Computed values

Pd₉FeTe₂ in P4/mmm / DFT-r2SCAN / magnetic moment: 0.00 μB/atom
CsMgZnF6 in Imma / DFT-r2SCAN / magnetic moment: 0.11 μB/atom
MgCu₂O₄ in Fd-3m / DFT-r2SCAN / magnetic moment: 0.57 μB/atom
Cu₂NaO₂ in Pnma / r2SCAN+U / magnetic moment: 0.00 μB/atom
Mn₄Ti₅Zr in P4/mmm / DFT-r2SCAN / magnetic moment: 0.25 μB/atom
CuCeKCl₆ in C2/c / r2SCAN+rVV10 / magnetic moment: 0.00 μB/atom
AuGdBaS₃ in Cmcm / DFT-r2SCAN / magnetic moment: 0.00 μB/atom
Pd₂YBa₃O₉ in P6₃/mmc / DFT-r2SCAN / magnetic moment: 0.07 μB/atom
U₃SrCs₂Se₈ in R3m / r2SCAN+rVV10 / magnetic moment: 0.43 μB/atom
iron(III) metaphosphate in P2₁2₁2₁ / r2SCAN+U / magnetic moment: 0.00 μB/atom
Ga₃CoCa₂ in P6₃/mmc / DFT-r2SCAN / magnetic moment: 0.00 μB/atom
full-Heusler VMn₂Si / DFT-r2SCAN / magnetic moment: 0.25 μB/atom
MnNiKS₃ in P2₁/m / DFT-r2SCAN / magnetic moment: 0.00 μB/atom
Co-Cl boracite (Co₃B₇O₁₃Cl) in R3c / r2SCAN+U / magnetic moment: 0.00 μB/atom
AgLa₅ in Cm / DFT-r2SCAN / magnetic moment: 0.01 μB/atom
NaCl-type rhodium monohydride / DFT-r2SCAN / magnetic moment: 0.36 μB/atom
RuTiCoO₆ in P-31c / r2SCAN+U / magnetic moment: 0.11 μB/atom
Mn₄K₁₁O₁₆ in I-42m / r2SCAN+U / magnetic moment: 0.23 μB/atom
MnCl₂·4H₂O in P2₁/c / r2SCAN+U+rVV10 / magnetic moment: 0.00 μB/atom
YSc4Rh2 in P21/m / DFT-r2SCAN / magnetic moment: 0.07 μB/atom
Pd7PtAu4 in P-1 / DFT-r2SCAN / magnetic moment: 0.11 μB/atom
NiMo₄Ta₅ in P4/mmm / DFT-r2SCAN / magnetic moment: 0.00 μB/atom
Au₂Sc₃ in P4/mbm / DFT-r2SCAN / magnetic moment: 0.00 μB/atom
Ir₃Pu₂Si in R-3m / DFT-r2SCAN / magnetic moment: 0.00 μB/atom
Ga₈Fe₄Sc in I4/mmm / DFT-r2SCAN / magnetic moment: 0.63 μB/atom
Mn₂Na₃Br₈ in C2/m / r2SCAN+U+rVV10 / magnetic moment: 0.69 μB/atom
Pt₅WV₄ in P4/mmm / DFT-r2SCAN / magnetic moment: 0.00 μB/atom
MnBe₂Br₆ in Ibam / r2SCAN+U+rVV10 / magnetic moment: 0.00 μB/atom
RhNiFe₂ in Cmmm / DFT-r2SCAN / magnetic moment: 1.98 μB/atom
CuZrSc in I4mm / DFT-r2SCAN / magnetic moment: 0.20 μB/atom
ZrCoRu2B in P4/mmm / DFT-r2SCAN / magnetic moment: 0.00 μB/atom
Rb2BO3 in P63/mmc / DFT-r2SCAN / magnetic moment: 0.00 μB/atom